DFT results

r2SCAN+rVV10 predicts that a (110)-oriented Ru3Ir2NiAl2 surface (P4/mmm) (7.7 Å film) has a density of states within about 0.2 eV of the Fermi level of 0.994 states/eV per atom.
DFT (PBEsol) gives the (010) surface of RhZn2Ga (P21/m) (8.3 Å film) a density of states within about 0.2 eV of the Fermi level of 0.476 states/eV per atom.
r2SCAN+SOC predicts that a (010)-oriented TaPd6Cu5 surface (Cmmm) (5.9 Å film) has a density of states within about 0.2 eV of the Fermi level of 0.321 states/eV per atom.
r2SCAN meta-GGA gives the (110) surface of HfPtNiIn (F-43m) (9.0 Å film) a density of states within about 0.2 eV of the Fermi level of 0.623 states/eV per atom.
HSE06+D3(BJ) gives a sheet of Zr2NbSe6 (C2/m) (1 layer) a density of states within about 0.2 eV of the Fermi level of 0.281 states/eV per atom.
r2SCAN meta-GGA predicts that a (100)-oriented BaMgGa3 surface (I-4m2) (11.3 Å film) has a density of states within about 0.2 eV of the Fermi level of 0.419 states/eV per atom.
MVS predicts that a sheet of NbTi2Sn2S10 (C2/m) (1 layer) has a density of states within about 0.2 eV of the Fermi level of 0.187 states/eV per atom.
DFT-LDA predicts that a (010)-oriented HfZr2N surface (Immm) (8.8 Å film) has a density of states within about 0.2 eV of the Fermi level of 0.823 states/eV per atom.
vdW-DF-cx gives a (311) film of IrSn2 (about 8 Å thick) a density of states within about 0.2 eV of the Fermi level of 0.758 states/eV per atom.
r2SCAN meta-GGA gives a (100)-oriented Co2Pt surface (C2/m) (11.6 Å film) a density of states within about 0.2 eV of the Fermi level of 0.824 states/eV per atom, a spin polarisation near the Fermi level of -67.82 % and a largest spin moment on one atom of 2.197 μB.
r2SCAN meta-GGA predicts that a (10-10)-oriented CrIr2 surface (P-62m) (18.5 Å film) has a density of states within about 0.2 eV of the Fermi level of 0.913 states/eV per atom, a spin polarisation near the Fermi level of 20.74 % and a largest spin moment on one atom of 3.204 μB.
DFT (PBEsol) predicts that a (100)-cut slab of ZrAu2Al2 (about 8 Å thick, with Ga for the outermost Al) (remark: doubtful: the cells may differ in a second way, such as a distortion that only some of them made, so their differences needn't come from the stated change) has a density of states within about 0.2 eV of the Fermi level of 0.556 states/eV per atom.
r2SCAN meta-GGA gives the (11-20) surface of ZrNbW2N4 (P-6m2) (5.9 Å film) a density of states within about 0.2 eV of the Fermi level of 0.545 states/eV per atom.
DFT (PBEsol) gives a (11-20)-oriented CoPdCuSn surface (P3m1) (5.8 Å film) a density of states within about 0.2 eV of the Fermi level of 0.947 states/eV per atom, a spin polarisation near the Fermi level of -48.35 % and a largest spin moment on one atom of 1.720 μB.
HSE06 hybrid DFT gives the (100) surface of ScFe4As2 (P42/mnm) (6.9 Å film) a density of states within about 0.2 eV of the Fermi level of 0.324 states/eV per atom, a spin polarisation near the Fermi level of -41.36 % and a largest spin moment on one atom of 2.993 μB.
MS-PBEl gives a (110)-oriented L21 YAg2In surface (7.3 Å film) a density of states within about 0.2 eV of the Fermi level of 0.590 states/eV per atom.
r2SCAN+SOC predicts that Ti2Nb (I4/mmm) has a density of states within about 0.2 eV of the Fermi level of 1.681 states/eV per atom and a mean Fermi velocity of 2.772 10⁵ m/s.
DFT (PBEsol) predicts that a (001)-oriented YCu4P2 surface (P42/mnm) (9.4 Å film) has a density of states within about 0.2 eV of the Fermi level of 0.372 states/eV per atom.
r2SCAN+SOC predicts that a (110)-oriented Pt2Au surface (I4/mmm) (4.0 Å film) has a density of states within about 0.2 eV of the Fermi level of 1.370 states/eV per atom.
DFT (PBEsol) gives the (010) surface of SrLaO4 (Cm) (10.1 Å film) a density of states within about 0.2 eV of the Fermi level of 1.121 states/eV per atom.
r2SCAN+SOC gives a (110)-oriented HfIrCuAl surface (F-43m) (4.4 Å film) a density of states within about 0.2 eV of the Fermi level of 0.900 states/eV per atom.
HSE12s predicts that a (110)-oriented Zr2PdAl surface (P4/mmm) (8.5 Å film) has a density of states within about 0.2 eV of the Fermi level of 0.812 states/eV per atom.
r2SCAN meta-GGA predicts that the (11-20) surface of Sc2SbTe (R3m) (8.1 Å film) has a density of states within about 0.2 eV of the Fermi level of 0.596 states/eV per atom.
r2SCAN meta-GGA predicts that a (0001)-oriented Ca2IrZn6 surface (P-3m1) (11.9 Å film) (remark: doubtful) has a density of states within about 0.2 eV of the Fermi level of 0.439 states/eV per atom.
AM05 predicts that Hf4GeC2Bi (P-6m2) has a density of states within about 0.2 eV of the Fermi level of 0.412 states/eV per atom.
DFT (PBEsol) gives a (100)-cut slab of CaPd2InGa (about 9 Å thick (on the ordered crystal's own axes)) a density of states within about 0.2 eV of the Fermi level of 0.499 states/eV per atom.
HSE06 hybrid DFT gives a (110)-oriented TiCoNiZn surface (F-43m) (10.2 Å film) a density of states within about 0.2 eV of the Fermi level of 0.421 states/eV per atom.
vdW-DF-cx predicts that a (001)-oriented AuAg surface (Pmma) (5.0 Å film) has a density of states within about 0.2 eV of the Fermi level of 0.240 states/eV per atom.
r2SCAN meta-GGA predicts that a (101)-cut slab of Y4ZnAl (about 10 Å thick, with Lu for the outermost Y) has a density of states within about 0.2 eV of the Fermi level of 1.051 states/eV per atom.
DFT (PBEsol) predicts that a (100)-oriented Co2NiAg surface (I4/mmm) (3.6 Å film) has a density of states within about 0.2 eV of the Fermi level of 1.181 states/eV per atom, a spin polarisation near the Fermi level of -72.45 % and a largest spin moment on one atom of 1.875 μB.
HSE06 hybrid DFT predicts that the (010) surface of Y3Ru2Ge4 (C2/m) (6.4 Å film) (remark: doubtful: the k-mesh, or the interpolation on it, may be too coarse) has a density of states within about 0.2 eV of the Fermi level of 0.398 states/eV per atom.
DFT (PBEsol) predicts that a (010)-oriented Au2Al surface (Cmc21) (8.8 Å film) has a density of states within about 0.2 eV of the Fermi level of 0.367 states/eV per atom.